formula & space group & system & observed & theory & remark & result \\
\hline
Co$_{7}$Pb & I4/mmm & - & - & DFT-PBEsol & - & stiffness matrix element C13 156.0 GPa; stiffness matrix element C33 228.0 GPa; stiffness matrix element C44 86.57 GPa; maximum local spin moment 1.645 μB; ν (Hill average) 0.334; polycrystalline longitudinal sound velocity 5.014 km s⁻¹ \\
Hf$_{2}$InV & P4/mmm & - & - & DFT-PBEsol & - & atomic volume 19.2 Å³ per atom \\
AgBi$_{2}$LaLi$_{2}$ & P$\bar{3}$m1 & - & - & optB88-vdW & - & atomic volume 24.4 Å³ per atom \\
Hf4FeAl2O & P-3m1 & - & - & PBEsol+DMFT & - & maximum dynamically screened moment of a d shell in the paramagnetic state 0.304 μB; highest instantaneous on-site magnetic moment of the d electrons 1.710 μB; ratio of the quasiparticle effective mass to the band mass 1.132 \\
O$_{2}$Pb$_{2}$Se$_{2}$Zr & I4/mmm & +3% uniaxial strain along [110] & - & DFT-r2SCAN & - & conduction-band effective mass 0.29 m_e \\
S$_{3}$Y$_{2}$ & Fddd & on the lattice of Sc2S3 & - & DFT-PBEsol & - & median optical transition energy 4.514 eV \\
As$_{2}$FeNb$_{4}$Zr$_{2}$ & Amm2 & - & - & DFT (LDA) & - & N(E) within ~0.2 eV of E$_{F}$ 0.521 states/eV per atom \\
AuCa$_{2}$ClO$_{2}$ & R$\bar{3}$m & -2% biaxial strain in the (0001) plane & - & DFT-PBEsol & - & total energy per atom referenced to zero strain 6.267 meV atom⁻¹; average in-plane normal stress (+ tensile, − compressive) -2.630 GPa \\
TaCo2Al5 & I4/mmm & - & - & HISS+SOC & - & stiffness matrix element C33 302.3 GPa; stiffness matrix element C44 129.7 GPa; ν (Hill average) 0.192; polycrystalline longitudinal sound velocity 7.113 km s⁻¹; transverse acoustic velocity v$_{T}$ in polycrystalline form 4.391 km s⁻¹; Θ$_{D}$ (elastic) 609.2 K \\
Al$_{2}$Nb$_{3}$ & P4/mbm & at 5 GPa & - & r2SCAN-L & - & N(E) within ~0.2 eV of E$_{F}$ 0.392 states/eV per atom \\
MnRh5 & Cmmm & - & - & DFT (LDA) & - & magnetic moment per atom 0.34 μB/atom \\
CoFe$_{2}$Ni$_{3}$ & P2/m & - & - & DFT (LDA) & - & N(E) within ~0.2 eV of E$_{F}$ 0.845 states/eV per atom; spin polarization near E$_{F}$ -45.29 %; maximum local spin moment 2.463 μB \\
RuNi3Rh3Al & R3m & - & - & SevenNet-0 (machine-learned potential) & - & atomic volume 12.8 Å³ per atom \\
CrIr$_{5}$ & Cmmm & spins 120° spiral & - & DFT (LDA) & - & magnetic moment per atom 0.00 μB/atom \\
Ag$_{12}$W & Im$\bar{3}$ & - & - & DFT-HSE06 & - & calculated bandgap energy 0.00 eV \\
Cr$_{8}$Ni & I4/mmm & - & - & DFT-PBEsol & - & N(E) within ~0.2 eV of E$_{F}$ 1.229 states/eV per atom; Voigt–Reuss–Hill shear modulus 78.50 GPa; isotropic Young's modulus in the Voigt–Reuss–Hill (VRH) scheme 214.7 GPa; stiffness matrix element C11 417.2 GPa; stiffness matrix element C12 199.1 GPa; stiffness matrix element C13 186.1 GPa \\
Co$_{6}$Fe$_{5}$Mn & Cmmm & - & - & DFT-PBEsol & doubtful & magnetic moment per atom 1.28 μB/atom \\
Hg$_{3}$MgS$_{4}$ & R3m & +1.6% biaxial strain in the (0001) plane & - & DFT-HSE06 & - & calculated lowest direct band-gap energy E$_{dir}$ 0.907 eV; total energy per atom referenced to zero strain 4.130 meV atom⁻¹; average in-plane normal stress (+ tensile, − compressive) 1.642 GPa \\
Ca3Al3Si2NbO14 & P321 & - & - & revTPSS & doubtful & conduction-band effective mass 2.55 m_e \\
Ba$_{2}$N$_{2}$Os & I4/mmm & - & - & DFT (LDA) & doubtful: the gap is so narrow that the bands may be crossed or inverted & calculated lowest direct band-gap energy E$_{dir}$ 0.024 eV \\
NbRh$_{6}$TiTl$_{4}$ & Cmmm & - & - & DFT-PBEsol & - & atomic volume 16.8 Å³ per atom \\
CdHg$_{3}$Te$_{7}$Zn$_{3}$ & R3m & - & - & SevenNet-l3i5 (machine-learned potential) & - & formation energy per atom -0.33 eV atom⁻¹ \\
AgGaSe2 & Ama2 & - & AgGaSe2 (I-42d): formation enthalpy = -239.4 kJ/mol (298 K, EMF) & OFR2 & doubtful: it includes the strain energy of another functional's geometry & formation energy per atom -0.40 eV atom⁻¹ \\
O$_{5}$Ta$_{2}$ & C2/m & -2.25% biaxial strain in the (010) plane & unstrained O5Ta2 (phase not stated): density = 8.2 g/cm³ (printed as specific gravity) & DFT-HSE06 & - & unit cell dimension a 8.415 Å; b 6.810 Å; c-axis length 5.751 Å; calculated density 5.964 g/cc; mean NN distance 1.870 Å; shortest Ta–neighbor distance in the first coordination shell 1.850 Å \\
Fe$_{4}$GaGeIr$_{2}$ & P$\bar{4}$m2 & - & - & DFT-PBEsol & - & stiffness matrix element C13 206.4 GPa; stiffness matrix element C33 268.8 GPa; stiffness matrix element C44 115.6 GPa; maximum local spin moment 2.805 μB; ν (Hill average) 0.363; polycrystalline longitudinal sound velocity 5.056 km s⁻¹ \\
MgSe$_{8}$W$_{5}$ & F$\bar{4}$3m & - & - & MVS & - & conduction-band effective mass 0.54 m_e \\
In2BiAs & P-4m2 & - & - & PBEsol+D3 & - & lowest zone-center optical phonon frequency (negative if imaginary) 26.35 cm^-1 \\
Br$_{6}$SbSnTl & P312 & -2.4% biaxial strain in the (0001) plane & - & PET-OMAD-S (machine-learned potential) & - & atomic volume 36.5 Å³ per atom \\
AlHgScSe$_{2}$Te$_{2}$ & C2 & - & - & DFT-HSE06 & - & conduction-band effective mass 0.24 m_e \\
HgNaSe & C2/m & - & - & DFT-PBEsol & - & formation energy per atom -0.55 eV atom⁻¹ \\
HfNi$_{3}$PdSb$_{4}$Zr$_{2}$ & Pm & - & - & DFT-r2SCAN & - & shortest Hf–neighbor distance in the first coordination shell 2.710 Å; d$_{max}$ from Hf to its first coordination shell 3.311 Å \\
Ag$_{4}$Pd$_{2}$Ti & C2/m & at 10 GPa & - & EAM (force field) & doubtful: it relaxed to a cell whose proportions differ from the given one's by over 8% & atomic volume 15.4 Å³ per atom \\